Relaxed structures from a DFT study of Se on N's site in YAl3N4 (Cm)

They can include metastable forms and reference structures, such as a clean host or a free molecule. Learned potentials proposed many of the starting structures, and made any amorphous part.

A periodic cell (Al54N71SeY18, charge +1), relaxed in r2SCAN:
144
Lattice="-6.4205 -3.2708 -10.0826 -5.9223 -11.4476 0.0128 -11.8446 6.5415 0.0256" pbc="T T T"
Y -12.327 -4.899 -10.066
Y -12.332 -1.617 -10.065
Y -18.34 -9.789 -10.042
Y -24.089 -8.182 -10.019
Y -18.324 -6.569 -10.027
Y -18.269 -3.3 -10.044
N -12.259 -13.029 -8.738
N -12.165 -9.806 -8.723
N -17.904 -8.187 -8.733
N -12.172 -6.544 -8.731
N -18.09 -4.934 -8.692
N -12.189 -3.256 -8.73
N -18.116 -1.653 -8.709
N -12.177 0.028 -8.715
N -18.194 1.571 -8.724
N -15.366 -9.842 -8.592
Se -21.246 -8.185 -8.596
N -9.508 -8.156 -8.616
N -15.369 -6.527 -8.586
N -9.541 -4.902 -8.616
N -21.363 -4.845 -8.556
N -15.437 -3.291 -8.59
N -9.538 -1.634 -8.61
N -15.449 -0.068 -8.561
Al -10.47 -9.755 -7.981
Al -16.224 -8.185 -8.039
Al -10.48 -6.538 -7.989
Al -16.377 -4.922 -7.958
Al -10.491 -3.267 -7.984
Al -16.414 -1.695 -7.968
Al -10.466 0.007 -7.975
Al -10.663 -12.785 -7.882
Al -16.599 1.331 -7.871
Al -13.634 -9.828 -7.601
Al -13.631 -6.529 -7.607
Al -19.566 -4.904 -7.572
Al -7.81 -4.917 -7.624
Al -13.663 -3.269 -7.619
Al -19.598 -1.636 -7.593
Al -7.799 -1.627 -7.625
Al -13.639 -0.01 -7.585
Al -18.845 -8.186 -7.19
N -7.638 -3.27 -6.651
N -13.54 -11.446 -6.609
N -13.568 -8.178 -6.624
N -7.662 -6.552 -6.62
N -13.524 -4.896 -6.645
N -19.464 -3.271 -6.608
N -13.521 -1.645 -6.622
N -19.35 -6.495 -6.534
N -13.43 1.575 -6.534
N -11.05 -9.802 -6.107
N -17.095 -8.186 -6.131
N -11.071 -6.549 -6.127
N -16.914 -4.868 -6.073
N -11.034 -3.28 -6.116
N -16.989 -1.628 -6.095
N -5.166 -1.59 -6.073
N -10.986 -0.039 -6.092
N -17.04 1.584 -6.054
Al -11.947 -8.18 -5.596
Al -6.072 -6.574 -5.552
Al -11.925 -4.904 -5.618
Al -17.856 -3.257 -5.581
Al -6.043 -3.269 -5.604
Al -11.912 -1.653 -5.597
Al -11.957 -11.414 -5.54
Al -17.809 -6.433 -5.466
Al -11.89 1.513 -5.465
Y -15.115 -8.203 -5.065
Y -15.056 1.642 -5.06
Y -9.115 -9.82 -5.016
Y -20.95 -6.542 -5.027
Y -9.167 -6.543 -5.017
Y -14.981 -4.889 -5.014
Y -9.12 -3.28 -5.013
Y -15.045 -1.606 -5.04
Y -9.077 -0.025 -4.989
N -8.982 -11.47 -3.672
N -9.011 -8.178 -3.678
N -14.925 -6.581 -3.723
N -9.014 -4.913 -3.659
N -14.909 -3.232 -3.692
N -14.915 0.03 -3.678
N -8.999 1.652 -3.682
N -14.918 3.262 -3.699
N -12.229 -8.197 -3.574
N -6.344 -6.551 -3.551
N -12.259 -4.907 -3.587
N -18.197 -3.257 -3.567
N -6.326 -3.278 -3.569
N -8.986 -1.662 -3.646
N -12.223 -1.615 -3.574
N -6.339 0.007 -3.554
N -18.169 -6.549 -3.528
N -12.219 1.621 -3.511
Al -13.188 -6.593 -3.006
Al -13.177 -3.221 -2.992
Al -7.314 -8.174 -2.942
Al -19.126 -4.903 -2.889
Al -7.304 -4.91 -2.931
Al -7.28 -1.649 -2.92
Al -13.215 0.001 -2.923
Al -7.29 1.643 -2.936
Al -13.223 3.259 -2.937
Al -10.476 -8.19 -2.555
Al -16.418 -6.573 -2.61
Al -4.546 -3.274 -2.59
Al -16.442 -3.233 -2.636
Al -16.406 0.013 -2.572
Al -4.552 -0.009 -2.585
Al -10.494 -4.907 -2.549
Al -10.471 -1.637 -2.549
Al -10.458 1.626 -2.546
N -16.327 -4.898 -1.72
N -10.341 -9.833 -1.581
N -10.398 -6.553 -1.556
N -4.445 -4.908 -1.599
N -16.292 -1.636 -1.595
N -4.419 -1.638 -1.605
N -10.342 -0.001 -1.564
N -10.363 3.278 -1.585
N -10.388 -3.267 -1.547
N -13.782 -6.568 -1.178
N -13.763 -3.239 -1.162
N -7.884 -8.177 -1.086
N -7.878 -4.912 -1.069
N -7.842 -1.641 -1.06
N -13.776 -0.004 -1.061
N -1.869 -0.001 -1.053
N -7.85 1.641 -1.069
N -13.805 3.262 -1.087
Al -14.631 -4.898 -0.988
Al -8.764 -6.549 -0.559
Al -2.834 -4.911 -0.576
Al -8.745 -3.265 -0.551
Al -14.678 -1.629 -0.588
Al -2.804 -1.627 -0.572
Al -8.753 3.264 -0.588
Al -8.727 -9.826 -0.548
Al -8.727 -0.006 -0.543
Y -5.963 -8.138 -0.025
Y -5.945 -4.899 0.011
Y -11.895 3.223 -0.011

A periodic cell (Al54N71SeY18, charge -1), relaxed in r2SCAN with forces of up to 0.13 eV/Å left:
144
Lattice="-6.4205 -3.2708 -10.0826 -5.9223 -11.4476 0.0128 -11.8446 6.5415 0.0256" pbc="T T T"
Y -18.437 -6.551 -10.025
N -12.265 -13.001 -8.752
N -17.844 -8.176 -8.787
N -12.132 -6.588 -8.794
N -12.159 -3.277 -8.811
N -18.071 -1.638 -8.793
N -12.139 0.023 -8.787
N -18.174 1.595 -8.805
N -12.133 -9.857 -8.736
N -18.093 -4.928 -8.685
N -9.525 -4.929 -8.691
N -9.522 -1.646 -8.672
N -15.329 -9.854 -8.646
N -9.47 -8.218 -8.643
Se -21.226 -8.109 -8.622
N -15.337 -6.522 -8.63
N -15.411 -3.294 -8.627
N -15.417 -0.046 -8.606
Al -16.162 -8.192 -8.085
Al -10.46 -3.285 -8.055
Al -10.44 -6.587 -8.04
Al -16.368 -4.925 -8
Al -16.382 -1.687 -8.02
Al -10.427 -0.003 -8.034
Al -10.467 -9.841 -7.902
Al -16.579 1.368 -7.947
Al -10.687 -12.717 -7.827
Al -13.602 -6.537 -7.677
Al -7.799 -4.92 -7.697
Al -13.63 -3.276 -7.69
Al -7.794 -1.626 -7.651
Al -13.6 -0.01 -7.653
Al -13.6 -9.846 -7.623
Al -19.536 -1.637 -7.639
N -9.475 -11.379 -7.398
Al -19.462 -4.887 -7.4
Al -18.737 -8.196 -7.217
N -13.578 -8.15 -6.675
N -7.633 -6.541 -6.706
N -13.46 -4.904 -6.734
N -7.687 -3.302 -6.702
N -13.487 -1.65 -6.709
N -13.581 -11.448 -6.618
N -19.288 -3.168 -6.595
N -13.357 1.563 -6.611
N -19.204 -6.563 -6.51
N -17.002 -8.234 -6.174
N -11.019 -6.559 -6.168
N -11.017 -3.29 -6.191
N -10.959 -0.064 -6.155
N -16.866 -4.879 -6.102
N -16.904 -1.583 -6.145
N -17.043 1.604 -6.132
N -11.194 -9.745 -6.035
N -5.329 -1.656 -6.042
Al -11.877 -4.925 -5.688
Al -11.889 -1.666 -5.677
Al -11.967 -8.142 -5.595
Al -6.045 -6.559 -5.638
Al -6.099 -3.296 -5.624
Al -17.762 -3.223 -5.586
Al -11.994 -11.416 -5.533
Al -17.727 -6.467 -5.451
Al -11.842 1.494 -5.52
Y -21 -6.486 -5.252
Y -9.128 -9.872 -5.206
Y -15.032 1.719 -5.2
Y -15.069 -8.238 -5.074
Y -9.096 -6.572 -5.054
Y -14.917 -4.95 -5.11
Y -14.98 -1.588 -5.091
Y -9.136 -3.296 -5.047
Y -9.092 -0.055 -4.994
N -8.986 -11.489 -3.782
N -8.989 -8.243 -3.759
N -14.882 -3.289 -3.834
N -14.895 0.124 -3.821
N -14.932 3.323 -3.814
N -14.916 -6.596 -3.746
N -6.392 -6.526 -3.677
N -12.23 -4.938 -3.671
N -9.03 -4.927 -3.69
N -9.01 -1.693 -3.655
N -12.224 -1.622 -3.671
N -9.001 1.62 -3.683
N -12.248 -8.189 -3.576
N -18.181 -3.306 -3.646
N -6.363 -3.297 -3.592
N -12.189 1.637 -3.587
N -18.126 -6.567 -3.541
N -6.364 -0.006 -3.549
Al -13.152 -3.266 -3.109
Al -7.279 -8.213 -3.014
Al -13.184 -6.595 -3.025
Al -19.135 -4.923 -2.982
Al -7.316 -4.912 -2.968
Al -13.205 0.039 -3.035
Al -13.25 3.277 -3.027
Al -7.296 -1.666 -2.942
Al -7.287 1.629 -2.949
Al -16.435 -3.275 -2.79
Al -16.433 0.05 -2.761
Al -4.538 -3.265 -2.679
Al -4.529 -0.019 -2.66
Al -10.442 -8.218 -2.627
Al -16.402 -6.579 -2.631
Al -10.495 -4.928 -2.577
Al -10.498 -1.658 -2.565
Al -10.465 1.618 -2.561
N -16.345 -1.621 -1.961
N -16.313 -4.892 -1.772
N -4.467 -4.916 -1.694
N -4.417 -1.641 -1.665
N -10.3 -9.848 -1.639
N -10.355 -6.589 -1.605
N -10.375 -0.018 -1.57
N -10.342 3.272 -1.604
N -10.434 -3.288 -1.542
N -13.744 -3.279 -1.342
N -13.766 -6.561 -1.196
N -13.771 0.016 -1.233
N -13.825 3.242 -1.169
N -7.794 -8.195 -1.142
N -7.867 -4.918 -1.1
N -7.857 -1.655 -1.085
N -1.849 -0.021 -1.129
N -7.846 1.631 -1.084
Al -14.622 -4.884 -1.046
Al -14.768 -1.653 -0.847
Al -8.674 -9.827 -0.611
Al -8.709 -6.589 -0.606
Al -8.764 -3.28 -0.573
Al -2.801 -1.637 -0.644
Al -8.74 -0.018 -0.565
Al -14.692 1.586 -0.648
Al -8.735 3.267 -0.606
Y -5.763 -8.152 -0.111
Y -11.916 3.234 -0.083
Y -11.878 -6.508 -0.01
Y -5.916 -4.96 -0.028
Y -17.648 -4.861 0.015
Y -5.897 -1.664 -0.043
Y -11.937 -0.052 0.007
Y -5.874 1.642 -0.05

A periodic cell (Al27N35SeY9, charge +1), relaxed in HSE06 with forces of up to 0.12 eV/Å left:
72
Lattice="0 -9.8123 0 9.1326 0 5.0285 -8.6343 -4.9061 5.0669" pbc="T T T"
N 0.043 -8.137 1.315
N 0.042 -1.677 1.314
N 0.126 -4.907 1.382
Al 1.834 -4.905 2.115
Al 1.645 -7.9 2.173
Al 1.644 -1.909 2.174
Al -1.382 -8.166 2.49
Al -1.364 -4.909 2.487
Al -1.382 -1.651 2.491
N -1.234 -9.814 3.442
N 4.721 -4.908 3.441
N 4.858 -8.137 3.512
N -1.279 -6.54 3.495
N -1.279 -3.277 3.495
N 4.859 -1.68 3.513
N -4.635 -9.809 3.947
N -4.657 -6.555 3.859
N -4.656 -3.251 3.859
N 1.217 -8.132 3.987
Al -5.53 -4.904 4.037
N 1.245 -4.904 3.985
N 1.215 -1.676 3.987
Al -5.533 -11.436 4.424
Al -5.534 -8.184 4.423
Al 0.359 -9.811 4.472
Al 0.335 -6.521 4.526
Al 6.331 -4.905 4.465
Al 0.334 -3.288 4.526
Al 6.4 -8.078 4.584
Al 6.402 -1.733 4.585
Y 3.218 -8.189 4.957
Y 3.2 -4.908 5.025
Y 3.218 -1.625 4.957
Y -2.798 -13.119 5.086
Y -2.716 -9.814 5.056
Y -2.798 -6.506 5.086
Y -8.601 -4.908 5.067
N 3.354 -9.814 6.324
N 3.364 -6.576 6.323
N 3.364 -3.239 6.322
N -2.575 -11.46 6.387
N -2.575 -8.167 6.387
N -2.339 -4.907 6.386
N 0.089 -9.812 6.492
N 6.036 -8.179 6.52
N 0.138 -6.581 6.514
Se -5.7 -4.904 6.512
N 6.018 -4.906 6.479
N 0.138 -3.231 6.516
N 6.036 -1.632 6.52
N -5.844 -11.406 6.558
N -5.844 -8.215 6.559
Al -0.865 -11.441 7.129
Al 5.047 -9.812 7.105
Al -0.865 -8.182 7.129
Al 5.075 -6.568 7.063
Al -0.664 -4.906 7.109
Al 5.075 -3.243 7.063
Al 1.874 -9.815 7.441
Al 1.87 -6.603 7.419
Al 1.871 -3.215 7.419
Al -4.013 -11.448 7.541
Al -4.013 -8.181 7.541
Al -3.277 -4.909 7.916
N 1.9 -4.909 8.329
N 1.999 -11.433 8.449
N 1.999 -8.197 8.448
N -1.379 -11.408 9.014
N -1.379 -8.214 9.014
N -1.475 -4.905 9.005
Y 0.526 -11.4 10.069
Y 0.527 -8.224 10.069

A periodic cell (Al27N35SeY9, net moment 1 μB), relaxed in HSE06 with forces of up to 0.15 eV/Å left:
72
Lattice="0 -9.8123 0 9.1326 0 5.0285 -8.6343 -4.9061 5.0669" pbc="T T T"
N 0.04 -1.691 1.348
N 0.047 -8.108 1.355
N 0.132 -4.958 1.416
N 2.782 -3.341 1.636
Al 1.638 -1.911 2.233
Al 1.587 -7.865 2.339
Al 1.775 -4.932 2.29
Al -1.383 -8.161 2.538
N 2.81 -6.488 2.52
Al -1.359 -4.921 2.536
Al -1.424 -1.659 2.5
Al 4.691 -6.513 2.661
N -1.305 -9.839 3.463
N 4.894 -4.838 3.535
N -1.362 -3.258 3.528
N 4.913 -1.661 3.521
N 4.994 -8.152 3.592
N -1.336 -6.545 3.551
N -4.647 -3.284 3.733
N -4.619 -9.799 3.811
N -4.689 -6.553 3.817
N 1.18 -11.478 4.035
Al -5.55 -11.447 4.031
Al -5.55 -4.894 3.977
N 1.061 -8.19 4.096
N 1.073 -4.851 4.107
Al -5.525 -8.208 4.27
Al 0.279 -9.836 4.522
Al 6.444 -4.893 4.535
Al 6.504 -8.074 4.638
Al 0.261 -6.523 4.598
Al 0.243 -3.255 4.579
Al 6.46 -1.735 4.587
Y 3.183 -8.141 4.806
Y 3.159 -4.966 4.869
Y 3.233 -1.627 4.929
Y -8.431 -11.414 5.013
Y -2.891 -13.096 5.136
Y -2.785 -9.826 5.083
Y -8.527 -8.253 5.079
Y -2.867 -6.493 5.12
Y -8.539 -4.903 5.114
N 3.359 -9.756 6.222
N 3.368 -3.31 6.222
N 3.362 -6.578 6.264
N -2.599 -11.448 6.443
N -2.58 -8.16 6.386
N -2.339 -4.895 6.399
N 0.078 -13.04 6.527
N 0.025 -9.807 6.495
N 6.08 -8.164 6.532
Se -5.72 -4.855 6.509
N 6.075 -4.926 6.492
N 6.026 -1.641 6.481
N 0.113 -6.582 6.554
Al 5.068 -9.772 6.999
Al 5.077 -6.563 7.016
Al 5.089 -3.302 6.969
Al -0.872 -8.178 7.148
Al -0.66 -4.906 7.129
Al -0.867 -11.437 7.171
Al 1.831 -9.783 7.302
Al 1.842 -3.256 7.29
Al 1.868 -6.599 7.374
Al -3.971 -8.18 7.596
Al -3.201 -4.892 7.973
N 1.95 -11.429 8.184
N 1.878 -4.905 8.298
N 1.984 -8.208 8.392
N -1.287 -8.194 9.047
N -1.396 -4.918 9.03
N -1.269 -11.403 9.067

A periodic cell (Al27N35SeY9, charge -1), relaxed in HSE06 with forces of up to 0.11 eV/Å left:
72
Lattice="0 -9.8123 0 9.1326 0 5.0285 -8.6343 -4.9061 5.0669" pbc="T T T"
N 0.055 -8.115 1.383
N 0.161 -4.923 1.448
N 0.041 -1.721 1.363
Al 1.592 -7.859 2.376
Al 1.737 -4.938 2.44
N 2.78 -3.339 2.353
Al 1.559 -1.942 2.379
Al -1.409 -8.168 2.549
Al -1.43 -1.667 2.538
Al -1.348 -4.896 2.574
Al 4.708 -6.512 2.69
Al 4.686 -3.298 2.651
N 2.802 -6.495 2.769
N -1.387 -9.829 3.495
Al -5.423 -8.165 3.489
N -4.596 -9.762 3.595
N 5.029 -8.168 3.586
N -1.394 -6.553 3.555
N 4.98 -4.883 3.603
N -4.67 -3.315 3.639
N -1.422 -3.254 3.582
N 5.017 -1.662 3.562
N -4.632 -6.521 3.697
Al -5.543 -4.904 3.869
Al -5.53 -11.415 4.116
N 1.041 -11.443 4.122
N 1.014 -8.208 4.122
N 0.96 -4.883 4.208
Al 0.189 -9.822 4.569
Al 6.552 -8.064 4.614
Al 0.195 -6.547 4.616
Al 6.531 -4.902 4.555
Al 6.547 -1.751 4.598
Al 0.167 -3.257 4.651
Y 3.181 -8.113 4.762
Y 3.138 -4.947 4.812
Y 3.196 -1.645 4.79
Y -8.361 -11.414 5.05
Y -2.945 -9.842 5.087
Y -8.387 -8.25 5.055
Y -8.49 -4.906 5.135
Y -3.02 -13.079 5.167
Y -2.921 -6.509 5.152
N 3.356 -9.786 6.127
N 3.363 -3.27 6.157
N 3.382 -6.566 6.258
N -2.621 -8.191 6.414
N -2.345 -4.885 6.391
N -2.581 -11.444 6.464
N -0.003 -9.809 6.513
N 6.094 -8.152 6.477
N 0.047 -6.59 6.549
Se -5.733 -4.912 6.506
N 6.138 -4.889 6.468
N 6.084 -1.662 6.453
N 0.081 -13.029 6.575
Al 5.114 -9.841 6.849
Al 5.163 -6.48 6.914
Al 5.086 -3.286 6.917
Al -0.66 -4.888 7.121
Al -0.864 -11.434 7.186
Al 1.809 -9.838 7.213
Al -0.891 -8.202 7.158
Al 1.797 -6.554 7.28
Al 1.867 -3.218 7.278
Al -3.14 -4.907 8.003
N 1.965 -11.411 8.189
N 1.944 -8.194 8.222
N 1.864 -4.909 8.262
N -1.341 -4.911 9.03
N -1.199 -11.41 9.084
N -1.185 -8.207 9.071

A periodic cell (Al27N35SeY9, charge +1), relaxed in DD-RSH-CAM with forces of up to 0.16 eV/Å left:
72
Lattice="0 -9.8123 0 9.1326 0 5.0285 -8.6343 -4.9061 5.0669" pbc="T T T"
N 0.041 -8.134 1.315
N 0.04 -1.68 1.314
N 0.125 -4.907 1.38
Al 1.829 -4.905 2.115
Al 1.637 -7.896 2.176
Al 1.637 -1.913 2.177
Al -1.38 -8.165 2.49
Al -1.36 -4.909 2.487
Al -1.38 -1.651 2.49
N -1.235 -9.814 3.443
N 4.726 -4.908 3.443
N 4.862 -8.138 3.516
N -1.275 -6.54 3.496
N -1.275 -3.277 3.496
N 4.864 -1.679 3.517
N -4.636 -9.809 3.945
N -4.655 -6.554 3.857
N -4.654 -3.252 3.857
N 1.215 -8.131 3.987
Al -5.527 -4.904 4.034
N 1.244 -4.904 3.986
N 1.214 -1.677 3.988
Al -5.534 -11.437 4.416
Al -5.535 -8.183 4.416
Al 0.357 -9.811 4.469
Al 0.335 -6.522 4.525
Al 6.333 -4.905 4.463
Al 0.335 -3.287 4.525
Al 6.4 -8.077 4.584
Al 6.402 -1.734 4.584
Y 3.218 -8.188 4.956
Y 3.2 -4.909 5.022
Y 3.218 -1.625 4.956
Y -2.718 -9.815 5.057
Y -2.796 -6.505 5.085
Y -8.599 -4.908 5.069
Y -2.796 -3.309 5.086
N 3.353 -9.814 6.321
N 3.362 -6.575 6.321
N 3.363 -3.24 6.32
N -2.576 -11.461 6.386
N -2.576 -8.166 6.385
N -2.34 -4.907 6.388
N 0.088 -9.811 6.495
N 6.035 -8.178 6.522
N 0.137 -6.579 6.517
Se -5.707 -4.904 6.512
N 6.017 -4.906 6.482
N 0.137 -3.233 6.519
N 6.035 -1.633 6.522
N -5.848 -11.405 6.566
N -5.849 -8.217 6.567
Al -0.868 -11.442 7.128
Al 5.043 -9.812 7.103
Al -0.869 -8.182 7.128
Al 5.071 -6.569 7.061
Al -0.669 -4.906 7.106
Al 5.071 -3.242 7.062
Al 1.877 -9.815 7.441
Al 1.872 -6.601 7.419
Al 1.873 -3.216 7.418
Al -4.006 -11.449 7.545
Al -4.006 -8.18 7.545
Al -3.269 -4.909 7.921
N 1.906 -4.908 8.33
N 2 -11.434 8.447
N 2 -8.195 8.446
N -1.379 -11.409 9.015
N -1.378 -8.214 9.014
N -1.475 -4.905 9.005
Y 0.527 -11.401 10.068
Y 0.527 -8.224 10.067

A periodic cell (Al27N35SeY9, charge -1), relaxed in DD-RSH-CAM:
72
Lattice="0 -9.8123 0 9.1326 0 5.0285 -8.6343 -4.9061 5.0669" pbc="T T T"
N 0.057 -8.111 1.385
N 0.042 -1.723 1.365
N 0.167 -4.92 1.45
Al 1.586 -7.86 2.388
N 2.777 -3.341 2.392
Al 1.552 -1.947 2.39
Al -1.408 -8.165 2.545
Al 1.732 -4.937 2.457
Al -1.428 -1.667 2.538
Al -1.343 -4.895 2.574
Al 4.706 -6.511 2.691
Al 4.687 -3.296 2.661
N 2.797 -6.497 2.77
N -1.388 -9.827 3.494
Al -5.42 -8.16 3.462
N -4.591 -9.756 3.583
N 5.03 -8.165 3.588
N -1.392 -6.552 3.555
N 4.981 -4.885 3.605
N -4.66 -3.318 3.635
N -1.418 -3.254 3.583
N 5.018 -1.659 3.569
N -4.625 -6.519 3.687
Al -5.537 -4.905 3.853
Al -5.522 -11.413 4.089
N 1.035 -11.442 4.13
N 1.012 -8.208 4.128
N 0.959 -4.887 4.218
Al 6.531 -4.903 4.549
Al 0.184 -9.821 4.568
Al 6.552 -8.063 4.607
Al 0.191 -6.548 4.62
Al 6.545 -1.749 4.594
Al 0.168 -3.26 4.652
Y 3.181 -8.113 4.765
Y 3.14 -4.944 4.814
Y 3.192 -1.655 4.794
Y -8.359 -11.412 5.052
Y -2.946 -9.844 5.086
Y -8.393 -8.249 5.054
Y -8.489 -4.905 5.138
Y -3.015 -13.077 5.168
Y -2.92 -6.511 5.15
N 3.355 -9.788 6.124
N 3.363 -3.272 6.16
N 3.383 -6.569 6.257
N -2.629 -8.191 6.416
N -2.348 -4.887 6.393
N 6.086 -1.663 6.449
N -2.583 -11.443 6.466
N -0.004 -9.809 6.515
N 6.097 -8.15 6.468
Se -5.74 -4.917 6.504
N 6.14 -4.889 6.462
N 0.079 -13.033 6.576
N 0.045 -6.588 6.552
Al 5.117 -9.84 6.843
Al 5.166 -6.479 6.907
Al 5.088 -3.287 6.914
Al -0.667 -4.889 7.121
Al -0.868 -11.435 7.186
Al 1.81 -9.836 7.212
Al -0.898 -8.202 7.158
Al 1.795 -6.552 7.279
Al 1.865 -3.218 7.278
Al -3.137 -4.905 8.006
N 1.968 -11.41 8.186
N 1.944 -8.191 8.219
N 1.87 -4.909 8.263
N -1.341 -4.911 9.029
N -1.196 -11.41 9.083
N -1.188 -8.207 9.07

A periodic cell (Al27N35SeY9, net moment 1 μB), relaxed in HSE06 with forces of up to 0.12 eV/Å left:
72
Lattice="0 -9.8123 0 9.1326 0 5.0285 -8.6343 -4.9061 5.0669" pbc="T T T"
N 0.056 -8.108 1.377
N 0.168 -4.924 1.435
N 0.054 -1.714 1.366
N 2.78 -3.339 2.342
Al 1.577 -7.878 2.386
Al 1.727 -4.921 2.445
Al 1.577 -1.928 2.375
Al -1.404 -8.159 2.544
Al -1.409 -1.667 2.534
N 2.796 -6.491 2.593
Al -1.334 -4.904 2.569
Al 4.699 -6.515 2.684
Al 4.676 -3.297 2.657
N -1.363 -9.823 3.478
Al -5.427 -8.17 3.479
N -4.591 -9.787 3.648
N 5.015 -8.161 3.589
N -1.392 -6.552 3.561
N 4.971 -4.893 3.603
N -1.389 -3.258 3.566
N 5.001 -1.66 3.576
N -4.64 -6.519 3.697
N -4.657 -3.284 3.684
Al -5.518 -11.422 3.938
Al -5.55 -4.897 3.896
N 1.065 -11.436 4.129
N 1.037 -8.199 4.135
N 0.981 -4.897 4.214
Al 0.205 -9.819 4.561
Al 6.542 -8.071 4.615
Al 0.193 -6.548 4.63
Al 6.521 -4.899 4.557
Al 0.194 -3.259 4.64
Al 6.538 -1.746 4.601
Y 3.19 -8.132 4.79
Y 3.148 -4.932 4.824
Y 3.203 -1.654 4.825
Y -8.387 -11.412 5.043
Y -2.877 -9.817 5.086
Y -8.401 -8.241 5.057
Y -8.502 -4.905 5.136
Y -2.948 -13.101 5.153
Y -2.931 -6.518 5.157
N 3.366 -9.784 6.174
N 3.368 -3.283 6.193
N 3.38 -6.566 6.256
N -2.617 -11.446 6.44
N -2.625 -8.183 6.429
N -2.351 -4.9 6.4
N -0.026 -9.81 6.508
N 6.086 -8.154 6.489
Se -5.727 -4.903 6.495
N 6.135 -4.889 6.479
N 6.085 -1.663 6.468
N 0.059 -13.031 6.566
N 0.047 -6.589 6.56
Al 5.138 -9.841 6.87
Al 5.16 -6.478 6.92
Al 5.104 -3.291 6.93
Al -0.673 -4.896 7.134
Al -0.891 -11.438 7.18
Al 1.777 -9.824 7.213
Al -0.9 -8.19 7.17
Al 1.797 -6.55 7.285
Al 1.835 -3.239 7.274
Al -3.161 -4.907 8.005
N 1.945 -11.415 8.185
N 1.936 -8.198 8.227
N 1.863 -4.903 8.27
N -1.351 -4.91 9.039
N -1.21 -11.413 9.082
N -1.199 -8.206 9.078

A periodic cell (Al27N35SeY9, net moment 1 μB), relaxed in DD-RSH-CAM:
72
Lattice="0 -9.8123 0 9.1326 0 5.0285 -8.6343 -4.9061 5.0669" pbc="T T T"
N 0.059 -8.105 1.379
N 0.174 -4.922 1.437
N 0.056 -1.717 1.369
Al 1.573 -7.871 2.394
N 2.777 -3.341 2.367
Al 1.572 -1.935 2.384
Al -1.4 -8.157 2.543
Al 1.726 -4.921 2.456
Al -1.408 -1.666 2.533
N 2.793 -6.491 2.608
Al -1.331 -4.903 2.567
Al 4.698 -6.516 2.685
Al 4.674 -3.296 2.66
N -1.359 -9.823 3.479
Al -5.428 -8.169 3.476
N -4.589 -9.783 3.638
N 5.016 -8.162 3.59
N -1.386 -6.552 3.561
N 4.967 -4.893 3.601
N -1.384 -3.258 3.565
N 5 -1.66 3.578
N -4.638 -6.521 3.69
N -4.653 -3.286 3.676
Al -5.512 -11.422 3.917
Al -5.546 -4.899 3.884
N 1.063 -11.437 4.132
N 1.036 -8.197 4.138
N 0.981 -4.897 4.218
Al 0.207 -9.818 4.559
Al 6.538 -8.07 4.611
Al 0.193 -6.546 4.632
Al 6.514 -4.901 4.552
Al 0.194 -3.26 4.641
Al 6.532 -1.747 4.6
Y 3.191 -8.132 4.792
Y 3.149 -4.935 4.828
Y 3.202 -1.653 4.827
Y -8.39 -11.41 5.044
Y -2.878 -9.817 5.085
Y -8.409 -8.24 5.055
Y -8.501 -4.906 5.139
Y -2.946 -13.101 5.151
Y -2.928 -6.517 5.154
N 3.367 -9.783 6.175
N 3.367 -3.282 6.194
N 3.38 -6.568 6.258
N -2.618 -11.446 6.441
N -2.63 -8.182 6.429
N -2.353 -4.901 6.402
N -0.026 -9.81 6.508
N 6.09 -8.153 6.486
Se -5.734 -4.904 6.495
N 6.134 -4.891 6.476
N 6.086 -1.662 6.467
N 0.059 -13.033 6.567
N 0.047 -6.588 6.562
Al 5.139 -9.838 6.865
Al 5.16 -6.479 6.917
Al 5.104 -3.292 6.925
Al -0.677 -4.897 7.13
Al -0.893 -11.437 7.179
Al 1.779 -9.823 7.214
Al -0.904 -8.19 7.168
Al 1.797 -6.551 7.286
Al 1.835 -3.238 7.274
Al -3.154 -4.907 8.008
N 1.949 -11.415 8.184
N 1.941 -8.197 8.226
N 1.868 -4.904 8.269
N -1.355 -4.91 9.036
N -1.213 -11.412 9.081
N -1.207 -8.207 9.075
